Simulation summary

With HSE06+SOC, we obtain for the InGaAs (43.75% In)/AlGaAs (50% Al) heterojunction, (001) orientation, at the in-plane lattice constant of GaAs an electron barrier from the first layer into the second of 0.727 eV, a hole barrier from the first layer into the second of 0.445 eV, a calculated first layer's gap of 0.784 eV and a calculated second layer's gap of 1.96 eV.
With a dielectric-dependent hybrid+SOC, we obtain for the β-Al0.25In0.25Ga1.5O3/β-(Al0.125Ga0.875)2O3 heterojunction, (010) orientation, at the in-plane lattice constant of β-Ga2O3 an electron barrier from the first layer into the second of 0.233 eV, a calculated first layer's gap of 5.02 eV and a calculated second layer's gap of 5.24 eV.